Calculated properties

As substituting for Si at the coincidence interface of Si-terminated NiSi2(111) with O-terminated α-quartz SiO2(0001), most stable site, one solute atom per 0.88 nm², matched at 7:4 surface cells, rotated by 19.1°, SiO2 strained by 2.4% and 2.4% by r²SCAN (remark: an idealized interface, with no sites tried inside the SiO2; the partner has distorted) => r_min(As–Ni) measured from the solute 2.36 angstrom, r_min(As–Si) measured from the solute 2.79 angstrom, Bader charge of the As solute -0.10 e, atomic volume of the As solute (Voronoi) 23.1 Å³